β-Si3N4 (P63/m), Fe on Si's site, charge -1, 5 unpaired electrons, no free-carrier scattering, 1e20 defects/cm³, averaged over directions; PBEsol (partly with r²SCAN force constants) + T-matrix and Boltzmann transport (remark: the same calculation in r2SCAN missed its lab check on dopants that give free carriers; the defect's scattering is probably a little low; leaves out scattering by the defect's spin or reorientation; this method makes the pure crystal's conductivity far too high); added lattice thermal resistivity Δ(1/κ_L) at 300 K 6.7 m K/kW